Computed values

Crystal; Space group; Case; Theory; Remark; Result
C6H8P2; P21/c; -; r2SCAN+D3(BJ); doubtful: the cell isn't fully relaxed; harmonic mean of the directional hole effective masses 0.618 m_e
CaTaNO2; Imma, orthorhombic; -; r2SCAN; -; mean atomic volume 12.9 Å³/atom
L10 AuCu; P4/mmm, tetragonal; -1.5% (100) biaxial strain; HLE17; -; "density of states within about 0.2 eV of the Fermi energy 0.255 states/eV per atom; average Fermi velocity 13.47 10⁵ m/s"
Al6P4SbAs; C222, orthorhombic; -; HLE16; -; electron effective mass 0.32 m_e